Calculated properties

the reaction SiI3N(C(CH3)(NCH3))(CH3)* → SiI2N(C(CH3)(NCH3))(CH3)* + I* on Co/Si-terminated CoSi(100) was studied in harmonic transition-state theory on optB88-vdW//rev-vdW-DF2 (remark: the same calculation in rev-vdW-DF2 missed its lab check on barriers; the saddle is mainly another motion than the bond's breaking), where its log10 of the reverse reaction rate per site in s⁻¹ at unit coverages and 300 °C equals -2.3 and its log₁₀ of the surface reaction probability per collision from the gas phase at 300 °C equals 0.0.